r²SCAN gives cubic Ti5Mn24 (space group #217) a formation energy of -0.03 eV atom⁻¹.
r²SCAN predicts that rhombohedral Na3Tm3ZrS8 (space group #166) has a Na-site Vzz of -0.23 ×10²¹ V/m², a (Vxx − Vyy)/Vzz at the Na site of 0.07, a Na quadrupolar coupling constant CQ (absolute value) of 0.588 MHz, a Na NQR frequency ν_NQR (highest line) of 0.294 MHz, a Zr-site Vzz of 0.93 ×10²¹ V/m² and a (Vxx − Vyy)/Vzz at the Zr site of 0.00.
r²SCAN predicts that hexagonal ScTi3 (space group #194) (remark: metallic, and in good metals electrons carry most of the heat) has a K/μ of 1.96, a vl of 5.97 km/s, a shear-wave speed cs of 3.29 km/s, a mean sound speed of 3.66 km/s, a characteristic Debye temperature Θ of 410 K and a minimum lattice thermal conductivity of 0.99 W/(m K).
r2SCAN+U shifted to the HSE06 gap gives Ca2CoTiO6 (space group P21/c) a RI (long-wavelength limit) of 2.59, an electronic dielectric constant of 6.71, a real refractive index (589 nm) of 2.97, an optical anisotropy Δn in the long-wavelength limit of 0.025, a Δn at 589 nm of 0.060 and an energy at which direct absorption first reaches 1 per micrometre of 2.55 eV.
HSE gives triclinic K2FeAlB2P4O16(OH)2 (space group #1) a calculated E_gap of 4.22 eV.
r2SCAN+rVV10 predicts that RuSe (space group P4/nmm) has an average Bader charge of Ru of 0.20 e and an average Bader charge of Se of -0.20 e.
r2SCAN shifted to the HSE06 gap predicts that hexagonal Ba3Pt2ZrO9 (space group #194) has an energy at which direct absorption first reaches 1 per micrometre of 3.76 eV, a calculated absorption onset energy minus bandgap of 0.06 eV, an energy at which direct absorption first reaches 10 per micrometre of 4.28 eV, an α_direct at λ = 589 nm of 0.00 per μm and a η_max of an ideal 0.5 μm thick solar cell (direct transitions only) of 0.4 %.
r²SCAN predicts that Cs2KAlH6 (space group Fm-3m) has a calculated E_gap of 3.50 eV.
r2SCAN+rVV10 gives LiTlThCl6 (space group P-31c) a per-atom electron population of the occupied Cl(3p) states of 5.4 and a chlorine 3p band centre (filled states only, valence band top at zero) of -1.92 eV.
Experimentally, Bi2Se3 (R-3m) has a cohesive energy of 2.62 eV per atom (heats of formation) and a formation enthalpy of -140.2 kJ/mol (298 K). Experimentally, Bi2Se3 (tetradymite, R-3m) has a density of 7.51 g/cm³. r2SCAN+rVV10 gives monoclinic bismuth(III) selenide (Bi2Se3) (space group #12) an energy above the hull (EAH) of 61 meV per atom, a cohesive energy (E_coh) of 3.02 eV atom⁻¹, a theoretical density of 7.56 g/cm3 and a SOC-corrected formation energy of -0.287 eV atom⁻¹.
r²SCAN gives tetragonal Mg3Rh4As (space group #139) an average Bader charge of Mg of 1.60 e, an average Bader charge of Rh of -1.18 e and an average Bader charge of As of -0.08 e.
r²SCAN predicts that rhombohedral Mg12IrIn6 (space group #148) has a plasma frequency ωp of 3.91 eV, a √⟨v_F²⟩ of 6.23 ×10⁵ m/s, a ρλ of 21.5 ×10⁻¹⁶ Ω m², a minimum plasma energy ħω_p of 3.78 eV, a maximum plasma frequency of 3.98 eV and an electrical resistivity times electron mean free path (ρ·λ) for transport along the best axis of 21.3 ×10⁻¹⁶ Ω m².